[HSE06 hybrid DFT] Rh2CuAl4 (space group I4/mmm, No. 139): average volume per atom = 14 A^3/atom